{"formula": "GdO4Sr2", "sg": "Pbam", "xc": "HSE", "electron effective mass along the lightest direction [m_0]": 1.4, "me* (heaviest direction) [m_0]": 5.3, "electron density-of-states effective mass [m_0]": 2.4, "300 K effective density of conduction-band states NC [cm^-3]": 9.1e+19, "hole effective mass [m_0]": 1.4, "hole effective mass along the lightest direction [m_0]": 0.52}
{"formula": "BiSb3Te6", "sg": "R-3m", "xc": "HSE06+SOC", "electron effective mass along the lightest direction [m_0]": 0.095, "me* (heaviest direction) [m_0]": 0.97, "electron density-of-states effective mass [m_0]": 0.25, "300 K effective density of conduction-band states NC [cm^-3]": 3.1e+18, "hole effective mass [m_0]": 0.16, "hole effective mass along the lightest direction [m_0]": 0.12}
{"formula": "N2WZn", "sg": "P6_3mc", "xc": "HSE06+SOC", "electron effective mass along the lightest direction [m_0]": 0.25, "me* (heaviest direction) [m_0]": 0.58, "electron density-of-states effective mass [m_0]": 0.93, "300 K effective density of conduction-band states NC [cm^-3]": 2.3e+19, "hole effective mass [m_0]": 0.48, "hole effective mass along the lightest direction [m_0]": 0.42}
{"formula": "MoN2Zn", "sg": "P6_3mc", "xc": "HSE06+SOC", "electron effective mass along the lightest direction [m_0]": 0.29, "me* (heaviest direction) [m_0]": 0.60, "electron density-of-states effective mass [m_0]": 1.1, "300 K effective density of conduction-band states NC [cm^-3]": 3e+19, "hole effective mass [m_0]": 0.55, "hole effective mass along the lightest direction [m_0]": 0.49}
{"formula": "Bi3SbTe6", "sg": "R-3m", "xc": "HSE06+SOC", "electron effective mass along the lightest direction [m_0]": 0.13, "me* (heaviest direction) [m_0]": 1.1, "electron density-of-states effective mass [m_0]": 0.36, "300 K effective density of conduction-band states NC [cm^-3]": 5.5e+18, "hole effective mass [m_0]": 0.16, "hole effective mass along the lightest direction [m_0]": 0.12}
{"formula": "O18Ru7Sr2", "sg": "P-1", "xc": "HSE", "electron effective mass along the lightest direction [m_0]": 3.5, "me* (heaviest direction) [m_0]": 6.5, "electron density-of-states effective mass [m_0]": 5.3, "300 K effective density of conduction-band states NC [cm^-3]": 3.1e+20, "hole effective mass [m_0]": 7.6, "hole effective mass along the lightest direction [m_0]": 3.5}
{"formula": "SbSe2", "sg": "C2/m", "xc": "HSE06+SOC", "electron effective mass along the lightest direction [m_0]": 0.21, "me* (heaviest direction) [m_0]": 1.0, "electron density-of-states effective mass [m_0]": 1.0, "300 K effective density of conduction-band states NC [cm^-3]": 2.7e+19, "hole effective mass [m_0]": 0.30, "hole effective mass along the lightest direction [m_0]": 0.18}
{"formula": "CuGaHg2Se4", "sg": "I-42m", "xc": "HSE06+SOC", "electron effective mass along the lightest direction [m_0]": 0.053, "me* (heaviest direction) [m_0]": 0.072, "electron density-of-states effective mass [m_0]": 0.053, "300 K effective density of conduction-band states NC [cm^-3]": 3e+17, "hole effective mass [m_0]": 0.58, "hole effective mass along the lightest direction [m_0]": 0.51}
{"formula": "AsCuPtS2", "sg": "Cmc2_1", "xc": "HSE06+SOC", "electron effective mass along the lightest direction [m_0]": 0.33, "me* (heaviest direction) [m_0]": 0.41, "electron density-of-states effective mass [m_0]": 0.55, "300 K effective density of conduction-band states NC [cm^-3]": 1e+19, "hole effective mass [m_0]": 0.48, "hole effective mass along the lightest direction [m_0]": 0.27}
{"formula": "InIrO4", "sg": "P2_1/c", "xc": "HSE", "electron effective mass along the lightest direction [m_0]": 0.78, "electron density-of-states effective mass [m_0]": 3.3, "300 K effective density of conduction-band states NC [cm^-3]": 1.5e+20, "hole effective mass [m_0]": 1.5, "hole effective mass along the lightest direction [m_0]": 1.1, "effective mass of holes mh along the highest-mass direction [m_0]": 2.2}
{"formula": "Cu2SeSnTe3Zn", "sg": "Cm", "xc": "HSE06+SOC", "electron effective mass along the lightest direction [m_0]": 0.18, "me* (heaviest direction) [m_0]": 0.28, "electron density-of-states effective mass [m_0]": 0.21, "300 K effective density of conduction-band states NC [cm^-3]": 2.4e+18, "hole effective mass [m_0]": 0.37, "hole effective mass along the lightest direction [m_0]": 0.20}
{"formula": "CdHg2Se2Te", "sg": "Cmc2_1", "xc": "HSE06+SOC", "electron effective mass along the lightest direction [m_0]": 0.040, "me* (heaviest direction) [m_0]": 0.051, "electron density-of-states effective mass [m_0]": 0.040, "300 K effective density of conduction-band states NC [cm^-3]": 2e+17, "hole effective mass [m_0]": 0.80, "hole effective mass along the lightest direction [m_0]": 0.66}